r2SCAN+rVV10//rev-vdW-DF2 gives CHNH₂(ads) on Ru(101̄5) (remark: the same calculation in rev-vdW-DF2 missed its lab check) a formation energy referenced to gas-phase CH₄, NH₃ and H₂ of 0.37 eV.
r2SCAN+rVV10 on rescaled rev-vdW-DF2 geometries gives H diffusion into the Ir(111) surface (initial state: most stable subsurface site down to 2.15 Å, final state: most stable site 2.15–4.3 Å deep, moving atom: the most weakly adsorbed of 9 H per cell (15.5 nm⁻²), others remain adsorbed) (remark: not checked against measurements) an overall barrier height excluding zero-point energy of 0.56 eV.